{"formula": "Na3YI6", "sg": "R-3", "xc": "DFT (PBE)", "formation energy per atom [eV per atom]": -1.34}
{"formula": "CeNb4Ru5", "sg": "P4/m", "xc": "DFT (PBE)", "mean atomic volume [Å³ per atom]": 16.9}
{"formula": "orthorhombic Sr3P2", "sg": "Pnma, #62", "xc": "r2SCAN meta-GGA", "volumetric mass density [g/cm³]": 3.55, "decomposition energy (negative if stable) [meV per atom]": 24, "cohesive energy (E_coh) [eV per atom]": 3.68, "measured": "Sr3P2 (phase not stated): density 2.68 g/cm³"}
{"formula": "monoclinic PbCl2·2H2O", "sg": "Cm, #8", "xc": "r2SCAN meta-GGA", "magnetization M [μB/atom]": 0.00}
{"formula": "Zn2As2O7", "sg": "C2/m", "xc": "HSE06 hybrid DFT", "computed band gap [eV]": 4.21}
{"formula": "YZrAs4", "sg": "P21/m", "xc": "r2SCAN meta-GGA", "formation energy per atom [eV per atom]": -1.01}
{"formula": "rhombohedral NaZn2GaSe4", "sg": "R-3m, #166", "xc": "HSE06 hybrid DFT", "computed band gap [eV]": 1.95}
{"formula": "monoclinic CoMnO(AsO4)", "sg": "C2/c, #15", "xc": "PBE+U", "magnetization M [μB/atom]": 0.88}